formula	space group	case	method	remark	result	experiment
Ag3Sb	P-6m2, No. 187	-2% biaxial strain in the (0001) plane	PBEsol	-	lattice constant a 3.005 Å; lattice constant c 9.613 Å; density 9.838 g/cm³; mean distance to the nearest neighbour 2.882 Å; shortest distance from Ag to its first shell of neighbours 2.841 Å; longest distance from Ag to its first shell of neighbours 3.090 Å	unstrained Ag3Sb (dyscrasite): density = 9.74 g/cm³ (natural mineral)
V8CN	P4/mmm, No. 123	at 6 GPa	PBE	-	lattice constant a 3.918 Å; lattice constant c 7.819 Å; density 5.998 g/cm³; mean distance to the nearest neighbour 2.114 Å; shortest distance from C to its first shell of neighbours 1.959 Å; longest distance from C to its first shell of neighbours 1.971 Å	-
Mn2AuZn	P4/mmm	+0.75% uniaxial strain along [110]	PBE	not the ground state	lattice constant a 3.187 Å; lattice constant c 6.074 Å; density 10.02 g/cm³; mean distance to the nearest neighbour 2.692 Å; shortest distance from Au to its first shell of neighbours 2.757 Å; longest distance from Au to its first shell of neighbours 3.187 Å	-
CdHgSe2	P3m1	-	r2SCAN	-	lattice constant a 4.363 Å; lattice constant c 7.116 Å; density 6.667 g/cm³; mean distance to the nearest neighbour 2.667 Å; shortest distance from Se to its first shell of neighbours 2.659 Å; longest distance from Se to its first shell of neighbours 2.685 Å	-
AlGa2Gd5	I4/mcm, No. 140	-	PBE+U	-	lattice constant a 12.03 Å; lattice constant c 5.840 Å	-
Hf2Se3S	-	sheet, +0.8% uniaxial strain along a shortest lattice vector	PBEsol	-	lattice constant a 3.715 Å; lattice constant b 6.356 Å; mean distance to the nearest neighbour 2.593 Å; height between the outermost atoms 3.178 Å; shortest distance from Se to its first shell of neighbours 2.653 Å; longest distance from Se to its first shell of neighbours 2.674 Å	-
ordered Hf0.5Zr0.5C	P4/mmm, No. 123	-	PBE	-	lattice constant a 3.310 Å; lattice constant c 4.680 Å; density 9.513 g/cm³; mean distance to the nearest neighbour 2.340 Å; shortest distance from Hf to its first shell of neighbours 2.340 Å; longest distance from Hf to its first shell of neighbours 2.341 Å	-
ordered Ge0.25Si0.75O2	Pmmm, No. 47	-	PBEsol	-	lattice constant a 2.734 Å; lattice constant b 6.004 Å; lattice constant c 6.033 Å; density 4.778 g/cm³; mean distance to the nearest neighbour 1.787 Å; shortest distance from Ge to its first shell of neighbours 1.837 Å	-
Ta3SbO10	P4mm, No. 99	at 3 GPa	PBEsol	-	lattice constant a 5.262 Å; lattice constant c 9.267 Å; density 5.337 g/cm³; mean distance to the nearest neighbour 1.892 Å; shortest distance from O to its first shell of neighbours 1.850 Å; longest distance from O to its first shell of neighbours 1.924 Å	-
BN	Fmm2	-	rev-vdW-DF2	-	lattice constant a 2.512 Å; lattice constant b 6.558 Å; lattice constant c 4.344 Å; density 2.303 g/cm³; mean distance to the nearest neighbour 1.449 Å	BN (cubic, F-43m): density = 3.48 g/cm³ (theoretical full density)
GaAlNP	Pmm2	-	PBE	-	lattice constant a 3.511 Å; lattice constant b 3.570 Å; lattice constant c 4.949 Å; density 3.793 g/cm³; mean distance to the nearest neighbour 2.084 Å; shortest distance from N to its first shell of neighbours 1.977 Å	-
Pb2SnTiO6	P4/mmm	at 6 GPa	PBEsol	-	lattice constant a 3.967 Å; lattice constant c 7.886 Å; density 9.058 g/cm³; mean distance to the nearest neighbour 2.110 Å; shortest distance from O to its first shell of neighbours 1.900 Å; longest distance from O to its first shell of neighbours 2.043 Å	-